DFT results

Crystal, Space group, System, Functional, Result
orthorhombic intermetallic Pt₅Au, "Cmmm, No. 65", -, r2SCAN+SOC, DOS within ~0.2 eV of E_F 1.200 states/eV per atom
orthorhombic intermetallic Ta₂Cu, "Fmmm, No. 69", -, r2SCAN, DOS within ~0.2 eV of E_F 0.706 states/eV per atom; Fermi-surface average of v_F 4.701 10⁵ m/s
trigonal intermetallic Sc₃Zn₂Ga, "P3̄m1, No. 164", biaxially strained by -0.8% in the (0001) plane, HSE06, DOS within ~0.2 eV of E_F 0.496 states/eV per atom; total energy per atom referenced to zero strain 1.471 meV atom⁻¹; mean in-plane normal stress in the tension-positive convention -1.740 GPa
rhombohedral intermetallic Sc₄Au₃Tl, "R3̄m, No. 166", external pressure of 3 GPa, r2SCAN+D3(BJ)-ATM, DOS within ~0.2 eV of E_F 0.685 states/eV per atom
hexagonal Ta₂SiC, "P6₃/mmc, No. 194", -, HSE06, DOS within ~0.2 eV of E_F 0.271 states/eV per atom; G_H 124.1 GPa; Young's modulus (Voigt–Reuss–Hill average) 317.9 GPa; single-crystal elastic constant C11 333.9 GPa; single-crystal elastic constant C12 170.0 GPa; single-crystal elastic constant C13 198.7 GPa
tetragonal intermetallic LaCuGa₂Al₄, "P4/mmm, No. 123", in the unit cell of LaAuGa₂Al₄, r2SCAN, DOS within ~0.2 eV of E_F 0.239 states/eV per atom
FeCo3, R-3m, -, r2SCAN, DOS within ~0.2 eV of E_F 0.706 states/eV per atom; Fermi-surface average of v_F 4.163 10⁵ m/s; spin polarisation of the electronic states near the Fermi level -64.31 %; highest spin moment of any atom 2.832 μ_B
TaPt3, Pm-3m, -, rev-vdW-DF2, DOS within ~0.2 eV of E_F 1.314 states/eV per atom; Fermi-surface average of v_F 2.480 10⁵ m/s; G_H 71.11 GPa; Young's modulus (Voigt–Reuss–Hill average) 196.4 GPa; single-crystal elastic constant C11 377.7 GPa; single-crystal elastic constant C12 223.1 GPa
hexagonal zirconium hafnium boride ZrHf₂B₆, "P6/mmm, No. 191", -, LDA, DOS within ~0.2 eV of E_F 0.096 states/eV per atom
WC-type HfS, "P6̄m2, No. 187", -, MS2, DOS within ~0.2 eV of E_F 0.061 states/eV per atom
cubic niobium ruthenium boride Nb₂Ru₆B, "Fm3̄m, No. 225", -, SCAN+rVV10, DOS within ~0.2 eV of E_F 0.544 states/eV per atom
hexagonal Zr₃MoC₂N₂, "P6̄m2, No. 187", -, r2SCAN-L, DOS within ~0.2 eV of E_F 0.251 states/eV per atom
tetragonal intermetallic MnCo₂Pd, "P4mm, No. 99", external pressure of 3 GPa, r2SCAN+rVV10, DOS within ~0.2 eV of E_F 0.619 states/eV per atom; Fermi-surface average of v_F 3.377 10⁵ m/s; spin polarisation of the electronic states near the Fermi level -55.72 %; highest spin moment of any atom 3.775 μ_B
tetragonal lanthanum palladium iridium germanide LaPdIrGe₂, "I4̄m2, No. 119", in the unit cell of LaCoIrGe₂, LAK, DOS within ~0.2 eV of E_F 0.689 states/eV per atom
FeIr2Rh, I-4m2, at 4 GPa, r2SCAN+rVV10, DOS within ~0.2 eV of E_F 0.692 states/eV per atom; Fermi-surface average of v_F 4.084 10⁵ m/s; spin polarisation of the electronic states near the Fermi level 8.72 %; highest spin moment of any atom 3.211 μ_B
orthorhombic Si₄GeSn₃, "Pmm2, No. 25", -, rVV10, DOS within ~0.2 eV of E_F 0.046 states/eV per atom